Calculated properties

r2SCAN+D4 predicts that GeNCl in Pmmn has a lowest optical phonon frequency of 102 cm⁻¹, a maximum zone-center phonon frequency with LO-TO splitting of 879 cm⁻¹ and a total hyperbolic bandwidth of 429 cm⁻¹.
r2SCAN+rVV10 gives Al2WO6 in P-31m a lowest optical phonon frequency of 267 cm⁻¹, a lowest polar phonon frequency of 267 cm⁻¹ and a width of the negative-permittivity region between 30 and 330 cm⁻¹ of 23 cm⁻¹.
r2SCAN+rVV10 predicts that orthorhombic Cl4 K1 Sc1 in Cmcm has a lowest optical phonon frequency of 50 cm⁻¹ and a maximum zone-center phonon frequency with LO-TO splitting of 412 cm⁻¹.
r²SCAN gives KAcSn2O6 in Cm a lowest optical phonon frequency of 55 cm⁻¹ and a width of the negative-permittivity region between 30 and 330 cm⁻¹ of 35 cm⁻¹.
r2SCAN+D4 gives Li2IBr in P4mm a lowest optical phonon frequency of 87 cm⁻¹, a maximum zone-center phonon frequency with LO-TO splitting of 361 cm⁻¹, a total hyperbolic bandwidth of 70 cm⁻¹ and a lowest polar phonon frequency of 242 cm⁻¹.
r2SCAN+rVV10 gives 1T-zirconium disulfide a lowest optical phonon frequency of 163 cm⁻¹ and a maximum zone-center phonon frequency with LO-TO splitting of 350 cm⁻¹.
r2SCAN+rVV10 gives orthorhombic SnO2 (tin dioxide) in Pnma a lowest optical phonon frequency of 51 cm⁻¹, a maximum zone-center phonon frequency with LO-TO splitting of 771 cm⁻¹ and a total hyperbolic bandwidth of 375 cm⁻¹.
r2SCAN+rVV10 gives Ba2SrCl6 in I4/mmm a lowest optical phonon frequency of 50 cm⁻¹ and a frequency of the highest phonon mode of 218 cm⁻¹.
r2SCAN+rVV10 predicts that orthorhombic B2 O5 Ti1 in Amm2 has a lowest optical phonon frequency of -128 cm⁻¹ and a maximum zone-center phonon frequency with LO-TO splitting of 1556 cm⁻¹.
r2SCAN+rVV10 predicts that hexagonal Na1 P1 Pb1 in P6_3mc has a lowest optical phonon frequency of 30 cm⁻¹, a maximum zone-center phonon frequency with LO-TO splitting of 291 cm⁻¹ and a vibrational frequency of sodium moving in phase with its own copies of 142 cm⁻¹.
r2SCAN+rVV10 gives monoclinic Ac2 C4 O6 in C2/m a lowest optical phonon frequency of 82 cm⁻¹, a maximum zone-center phonon frequency with LO-TO splitting of 1828 cm⁻¹, a total hyperbolic bandwidth of 473 cm⁻¹ and a lowest polar phonon frequency of 93 cm⁻¹.
r2SCAN+rVV10 predicts that rhombohedral B1 Ba2 Cl1 N2 in R-3m has a lowest optical phonon frequency of 41 cm⁻¹, a maximum zone-center phonon frequency with LO-TO splitting of 1792 cm⁻¹ and a total hyperbolic bandwidth of 225 cm⁻¹.